{"formula": "hydroxylated hexagonal La2O3(0001), with 10.0 OH per nm²", "case": "C atom (bonded to 3 H and C) of intact adsorbed acetic acid, coverage 0.83 per nm²", "xc": "r2SCAN ΔSCF on r2SCAN+rVV10 geometries", "remark": "not checked against measurements; one of several forms of this termination; the surface is metastable, as it has a lower form; at best metastable, as a reacted form is lower; a bond of the surface opens", "initial-state C 1s binding energy shift with respect to C bound to 3 H and another C in gaseous AcOH [eV]": -1.25}